Calculated properties

In3Pd4Hf(001) surface [I4/mmm, No. 139] | r2SCAN | work function: 3.57 eV
Nb4N5(130) surface [I4/m, No. 87] | r2SCAN | work function: 3.33 eV
Y3BBr3(110) surface [I4132, No. 214] | r2SCAN | work function: 2.81 eV
Al3FeLu2(11-20) surface [R-3m, No. 166] | r2SCAN | work function: 4.04 eV
NiAs-type palladium antimonide(11-20) surface | r2SCAN+rVV10 | work function: 4.80 eV
Ni3Ta2(001) surface [I4/mmm, No. 139] | r2SCAN | work function: 5.17 eV
WC-type vanadium nitride(11-21) surface [P-6m2, No. 187] | r2SCAN | work function: 3.27 eV; vs expt.: VN (Fm-3m): work function = 3.56 eV
InHo(111) surface [Pm-3m, No. 221] | PBEsol | work function: 3.74 eV